HSE06+D3(BJ) gives C₅₄H₅₈Si₂ (space group P1̄) (remark: doubtful: it includes the strain energy of another functional's geometry) an energy of formation of -0.06 eV per atom.